Simulation summary

Within HSE06 hybrid DFT, InSbGeTe4 (R3m) is found to have a computed smallest direct gap of 1.026 eV and a hole mass (harmonic mean over directions) of 0.266 m_e.
Within HISS, a (110)-oriented W2NbTa surface (Fm-3m) (9.1 Å thick) (remark: doubtful: it includes the strain energy of another functional's geometry) is found to have a surface energy of 3.30 J/m2.
a (001)-oriented IrFe2 surface (C2/m) (11.7 Å thick) was studied in PBEsol+DMFT, where its computed band gap equals 0.00 eV.
Within HSE06 hybrid DFT, PtCaGe (P-62m) is found to have a density of states within about 0.2 eV of the Fermi level of 0.309 states/eV per atom.
A neutral Hf-site vacancy (8-fold site) in Pt3Hf5 (P63/mcm) (32-atom simulation cell, Pt-rich chemical potentials) was studied in HSE06 hybrid DFT (remark: doubtful: it includes the strain energy of another functional's geometry), where its defect formation energy equals -0.79 eV.
Within DFT (PBEsol), Ga4Mn (R-3m) is found to have a lattice constant a of 7.804 Å and a lattice constant c of 4.775 Å.
a (001)-oriented WYN2 surface (Pnma) (15.6 Å thick) was studied in MACE-MPA-0 (machine-learned potential), where its surface energy equals 1.83 J/m2.
An Al substitutional on Si in Cu2SiO3 (Cmc21) (site fraction 1/6) was studied in r2SCAN+D3(BJ)-ATM, where its substitution energy equals 0.19 eV.